Computed values

- CuAmSe2 (space group P3m1): r²SCAN Fermi-level density of states 0.72 per eV per atom
- Ta4C2PS (space group P-6m2): r²SCAN Fermi-level density of states 0.32 per eV per atom